HSE06 hybrid DFT gives substitutional osmium on the titanium site in rutile TiO2 (space group No. 136) (charge +3, spin 1/2, about D2h symmetry, nucleus: O with 3 Ti at 1.93 to 2.00 Å, 3.5 Å from the atom with the most spin, mean of 4 alike) a Fermi contact hyperfine coupling a_iso of ¹⁷O of -0.13 MHz, an anisotropic ¹⁷O hyperfine coupling constant b (A∥ = a + 2b) of -0.70 MHz, a spin density integrated over the atom's Voronoi cell of 0.003 electrons and an integrated p spin density inside the atomic PAW sphere of 0.002 electrons.